Simulation summary

* reaction CFI(g) + e⁻ → CI⁺(g) + F(g) + 2e⁻: B2GP-PLYP-D3(BJ)//ωB97X-D3(BJ) (remark: this method's mean absolute error is over its lab check's limit) thermochemical threshold E$_{th}$(0 K) 13.30 eV
* reaction FSO₃H(g) + e⁻ → OSFO₂⁺(g) + H(g) + 2e⁻, parent molecule: fluorosulfonic acid: B2GP-PLYP-D3(BJ)//ωB97X-D3(BJ) (remark: not checked against measurements) thermochemical threshold E$_{th}$(0 K) 17.32 eV
* gas-phase NCO⁺ formation via e⁻ + YCl$_2$(NCO) → YCl$_2$ + NCO⁺ + 2e⁻: r2SCAN-D4//ωB97X-D3(BJ) (remark: not checked against measurements) thermochemical threshold E$_{th}$(0 K) 16.95 eV
* gas-phase dissociative electron attachment e⁻ + MoCp2H → MoCpH⁻ + Cp: B2GP-PLYP-D3(BJ)//ωB97X-D3(BJ) (remark: not checked against measurements) thermochemical threshold E$_{th}$(0 K) 4.51 eV
* the gas-phase dissociative ionization e⁻ + RuOCl → RuCl + O⁺ + 2 e⁻: CCSD(T)//ωB97X-D3(BJ) (remark: not checked against measurements; a large triples correction; a ground state's spin is unsure) thermochemical threshold E$_{th}$(0 K) 18.32 eV
* reaction GeI$_2$(g) + e⁻ → GeI⁺(g) + I(g) + 2e⁻: B2GP-PLYP-D3(BJ)//ωB97X-D3(BJ) (remark: not checked against measurements) thermochemical threshold E$_{th}$(0 K) 9.86 eV
* reaction SeBr(NH$_2$)(g) + e⁻ → SeBr(g) + NH$_2$⁻(g): CCSD(T)//ωB97X-D3(BJ) (remark: not checked against measurements) thermochemical threshold E$_{th}$(0 K) 1.79 eV
* gas-phase dissociative attachment (e + RuH(CO)$_2$ → CO + RuH(CO)⁻): PBE0-D3(BJ)//ωB97X-D3(BJ) (remark: not checked against measurements; a ground state's spin is unsure) thermochemical threshold E$_{th}$(0 K) 0.91 eV